First-principles data

| Formula | Symmetry | Method | Vibrational free energy F_vib at T = 50 K [meV per atom] | Vibrational free energy F_vib at T = 100 K [meV per atom] | Vibrational free energy F_vib at T = 200 K [meV per atom] | Vibrational free energy F_vib at T = 298 K [meV per atom] | Vibrational free energy F_vib at T = 600 K [meV per atom] | Vibrational free energy F_vib at T = 1000 K [meV per atom] |
|---|---|---|---|---|---|---|---|---|
| ZnScAlO4 | Imma | r²SCAN | 74 | 73 | 67 | 54 | -20 | -172 |
| Ag6SnF12 | R-3 | r²SCAN | 34 | 29 | 7 | -24 | -163 | -407 |
| YAlWO6 | P-31c | r²SCAN | 74 | 73 | 65 | 51 | -27 | -185 |
| Rb2MnO3 | Cmcm | r²SCAN+U | 50 | 46 | 30 | 5 | -112 | -323 |